Calculated properties

C_{Si}-Zn_{Si} in diamond cubic Si [Fd-3m] (charge -1, spin 1/2, about Cs symmetry, nucleus: Si with 4 Si at 2.36 to 2.37 Å, 3.88 Å from the atom with the most spin, mean of 2 alike) was studied in r2SCAN on HSE06 geometries, where its Voronoi atomic spin population ρ equals 0.016 electrons.